DFT results

With r²SCAN, we obtain for a (1 0 3)-oriented SrAu$_{2}$Al$_{2}$ surface in P4/nmm, tetragonal a γ$_{surf}$ of 0.91 J/m^2.
Calculations on VS$_{3}$ in P2$_{1}$/m, monoclinic with r2SCAN+rVV10 yield a r2SCAN BTE mean free path Λ$_{50}$ at 50% thermal conductivity accumulation at 300 K of 27.9 nm, a 4ph scattering rate Γ$_{4ph}$ normalised by the total rate for heat-carrying modes at 300 K (BTE with r2SCAN force constants) of 14.9 % and a κ$_{L}$ enhancement of the isotopically pure crystal over natural abundance at 300 K in r2SCAN with van der Waals interactions of 0.5 %.
With r2SCAN's bands fitted to HSE06's (with spin-orbit coupling), we obtain for BiRhO$_{3}$ in Pnma, orthorhombic an input bandgap (HSE06+SOC) of 1.65 eV.
Calculations on a (2 1 1)-oriented B2 zirconium cobalt surface in Pm$\bar{3}$m, cubic with r²SCAN yield a γ$_{surf}$ of 2.18 J/m^2.
With r²SCAN, we obtain for Fe$_{2}$Zn in P$\bar{3}$m1, trigonal a shear modulus of 63 GPa and an E-modulus of 165 GPa.
Calculations on CaTa$_{4}$O$_{10}$ in P1, triclinic with r²SCAN yield a calculated density of 8.33 g cm⁻³, a decomposition energy ΔE$_{d}$ (compound minus competing phases) of 142 meV per atom and a cohesive energy of the solid of 7.12 eV per atom.
With r²SCAN, we obtain for AgGa$_{2}$AsSe$_{2}$ in I$\bar{4}$m2, tetragonal a volume per atom of 24.2 A^3/atom.
With HSE, we obtain for MgBeS$_{2}$ in I$\bar{4}$2d, tetragonal a calculated direct band gap of 4.16 eV, a calculated density of 2.24 g cm⁻³ and a decomposition energy ΔE$_{d}$ (compound minus competing phases) of 59 meV per atom.